First-principles data

When TlCu4S3 [P4/mmm] is calculated with r2SCAN meta-GGA, the B0 is 56 GPa.
When Ga2Al3Sb3Te3 [P1] is calculated with HSE06 hybrid DFT, the computed energy band gap is 1.3 eV.
When Ag5TlSe [P4/nmm] is calculated with r2SCAN meta-GGA, the phonon-limited electrical resistivity at 300 K in the lowest-resistivity direction is 10.19 uOhm cm, the ρ_max/ρ_min over crystal directions is 17.80, the phonon contribution to the resistivity at 77 K (Ziman formula, r2SCAN meta-GGA) is 3.16 uOhm cm, the r2SCAN phonon-limited TCR at 300 K is 0.343 % per K, the Drude mean free time of electrons at 300 K from the r2SCAN functional is 22.1 fs and the plasma energy ħω_p (r2SCAN) is 3.86 eV.
When the (10-11) face of Zr5Al3C [P63/mcm] is calculated with r2SCAN meta-GGA, the surface energy is 2.0 J m-2.
We ran r2SCAN meta-GGA on Rb6GaP2 [Ibam] (remark: the magnetic order is undecided) and found that its maximum atomic magnetic moment μ_max is 0.01 μB, its net magnetization is 0.01 T and its abs(P(EF)) is 21 %.
We ran r2SCAN meta-GGA on Rh8ZnSi3 [Pm] and found that its density ρ is 10.21 g/cm³, its formation energy ΔEcp relative to the most competing phases is 35 meV atom⁻¹, its atomisation energy per atom is 5.53 eV atom⁻¹ and its D(EF) is 0.65 per eV per atom.
When Hf2Os4SnGe [R-3m] is calculated with HSE06 hybrid DFT, the computed energy band gap is 0.5 eV.
We ran r2SCAN meta-GGA on Ba5SnBr4 [I4/m] and found that its heat of formation is -1.7 eV atom⁻¹.
We ran r2SCAN meta-GGA on Ni5Cu2Be5Zn2 [P4/mmm] and found that its r2SCAN resistivity of a square wire of width 8 nm at 300 K is 19.1 uOhm cm.
When Nb3TeIBr3Cl3 [Cm] is calculated with r2SCAN+rVV10, the volume is 27 Å³ per atom.
When TlSrSn2O6 [Fm-3m] is calculated with r2SCAN+rVV10, the total magnetic moment per atom is 0.0 μB/atom.
We ran Eliashberg theory (on r2SCAN's linear response, with PBEsol's spin-orbit correction) on ordered Ta2.5Nb0.5Sn [P-4m2] (spin-orbit: if heavy) and found that its intrinsic coherence length ξ0 is 8 nm, its superconducting gap variation across the Fermi surface (r2SCAN, SOC-corrected where applicable) is 26 % and its λ⟨ω²⟩ (r2SCAN, with any SOC correction) is 257 meV².